Computed values

With PBEsol ΔSCF on r2SCAN+rVV10 geometries, we obtain for a surface Ti atom (bonded to 8 Si, and to F of the adsorbate; 0.1 Å above the adsorbate-free surface's top heavy atom) beside adsorbed atomic F on bare, unpassivated (001) surface of the C54 polymorph of TiSi2 (coverage 0.64 per nm²) (remark: its lab check passed, but had no case like this; the thin slab distorts; the surface is metastable, as it has a lower form) a Ti 2p3/2 binding energy shift relative to the substrate peak of 1.08 eV. Calculations on a surface Ti atom (bonded to 5 N, and to 2 C of the adsorbate; 0.1 Å below the adsorbate-free surface's top heavy atom) beside intact adsorbed thiophene on clean TiN(100) (coverage 0.86 per nm²) with r2SCAN ΔSCF on r2SCAN+rVV10 geometries (remark: its lab check passed, but had no case like this) yield a Ti 2p3/2 binding energy shift relative to the substrate peak of 0.16 eV, a Ti 2p3/2 initial-state shift vs. the substrate line of 0.23 eV and a screening component of the substrate-referenced titanium 2p3/2 binding-energy shift of -0.07 eV.